Ga₂PAs (P3m1), using the Al₂PAs cell parameters by PBEsol -> average electron effective mass 0.14 m_0
SnHfCd₂O₆ (C2/m) by LAK -> average electron effective mass 0.29 m_0
GeSiO₄ (P2₁), (100) in-plane biaxial strain of -2.4% by PBE+D3 -> average electron effective mass 0.59 m_0
Sr2HfTiO6 (P4/mmm), at 4 GPa by LDA -> average electron effective mass 0.57 m_0
GaGe₂SbS₅, 2D form by PBEsol (remark: doubtful) -> average electron effective mass 0.92 m_0
double perovskite ReSr₂LiO₆ (Fm3̄m) by PBEsol (remark: doubtful: the pseudopotential, basis or grid may have caused an error) -> average electron effective mass 0.86 m_0
HfSn₂S₆ (P3̄m1) by PBE+D3(BJ) -> average electron effective mass 0.52 m_0
Ge₂Sc₂S₅ (P3̄m1) by LDA -> average electron effective mass 0.36 m_0